the reaction SiSiSi* → Si2* + Si* on Ir(211) | harmonic transition-state theory on optB88-vdW//rev-vdW-DF2 (remark: the same calculation in rev-vdW-DF2 missed its lab check on barriers; an adsorbate's atoms are at most weakly bonded to each other; the barrier may be too low, as DFT didn't follow the whole path) | log₁₀ of the forward rate constant kf (s⁻¹) at 200 °C 8.4 | log₁₀ of the forward rate constant kf (s⁻¹) at 300 °C 9.1 | log₁₀ of the forward rate constant kf (s⁻¹) at 400 °C 9.7
reaction MoCp(CO)2(NO)* → Mo(CO)2(NO)* + (Cp)* on Mo(321) precovered with 1.8 (Cp) per nm², slab cell with a surface area of 1.67 nm² | harmonic transition-state theory on RPBE//rev-vdW-DF2 (remark: an adsorbed state may be short-lived; the barrier may be far too high, as the path may not begin at the reactant's lowest pose; may be too fast, as any rise to the separated fragments isn't counted) | log₁₀ of the forward rate constant kf (s⁻¹) at 200 °C -8.4 | log₁₀ of the forward rate constant kf (s⁻¹) at 300 °C -4.5 | log₁₀ of the forward rate constant kf (s⁻¹) at 400 °C -1.8
the reaction CCCHCC* → CCHCC* + C* on Ru(10-11) | harmonic transition-state theory on rev-vdW-DF2 (remark: this method missed its lab check on barriers) | log₁₀ of the forward rate constant kf (s⁻¹) at 200 °C 3.9 | log₁₀ of the forward rate constant kf (s⁻¹) at 300 °C 5.5 | log₁₀ of the forward rate constant kf (s⁻¹) at 400 °C 6.6 | log10 of the reverse rate constant in s⁻¹ at 300 °C, per site at unit coverages -0.9
SiH₂F(ads) → SiH₂(ads) + F(ads) on C54-TiSi₂(131) (Si/Ti termination, a < b < c) | harmonic transition-state theory on optB88-vdW//rev-vdW-DF2 (remark: the same calculation in rev-vdW-DF2 missed its lab check on barriers) | log₁₀ of the forward rate constant kf (s⁻¹) at 200 °C 12.5 | log₁₀ of the forward rate constant kf (s⁻¹) at 300 °C 12.6 | log₁₀ of the forward rate constant kf (s⁻¹) at 400 °C 12.6 | log10 of the reverse rate constant in s⁻¹ at 300 °C, per site at unit coverages 6.5